Computed values

formula	space group	system	functional	remark	result
ZnInGaO₄ (IGZO)	R3m	Pt_{Ga} defect	DD-RSH-CAM	-	ZPL position for electron capture by a center of charge +1 2.56 eV; reorganisation energy λ for electron capture by a centre of charge +1 1.10 eV; mean energy of the phonons coupled to electron capture by a center of charge +1 76 meV; lower-bound estimate of the Huang–Rhys parameter S for electron trapping in charge state +1 14.5; configuration-coordinate crossing-point barrier for electron capture by the +1 charge state 0.48 eV; PL band maximum ħω_max for radiative capture of a CBM electron in charge state +1 1.46 eV
Hg₂AsF₆	C2/m	r2SCAN-relaxed structure, a < c < b	PBEsol + Boltzmann transport with a constant mean free path	the same calculation in r2SCAN missed its lab check; without dispersion, so weakly bound layers or chains may lie too far apart; so anisotropic that a polycrystal's value can lie far from the mean; numerically unsure, as it hardly conducts in one direction	direction-averaged ordinary low-field Hall coefficient RH at 295 K (negative for electrons) 27.7 ×10⁻¹⁰ m³/C
an O vacancy with added 2 H near the interface of amorphous HfO2 on amorphous InGa3Zn2O8	-	2.5 Å into the amorphous InGa3Zn2O8 from interface 1	HISS	one site in one model; a metastable level in HSE06; the glass itself may hold the carrier; the same calculation in HSE06 missed its lab check	(+1/0) charge transition level above the VBM of amorphous InGa₃Zn₂O₈ 3.56 eV
dissociation of adsorbed MoI₂ into MoI* and I* on Si-terminated Mo₃Si(110)	-	-	RPBE//rev-vdW-DF2	this method puts whole depositions too far uphill	reaction energy relative to isolated adsorbed species, without coadsorbate interactions 0.22 eV